Calculated properties

Within r²SCAN+rVV10, melt-quenched amorphous Si–Al–Na–B–O (20 at.% Si, 7.7 at.% Al, 6.2 at.% Na, 4.6 at.% B and 61.5 at.% O) (remark: a learned potential made the glass) is found to have a mass per unit volume of 2.26 g/cc. amorphous Hf58Al30Zr12 oxide was studied in r²SCAN+rVV10 (remark: a learned potential made the glass), where its density (d) equals 7.541 g/cc, its Young's modulus of elasticity equals 144.654 GPa, its average number of nearest neighbors per cation equals 5.928, its average distance between bonded atoms equals 2.045 angstrom and its ΔE_form equals -3.571 eV per atom.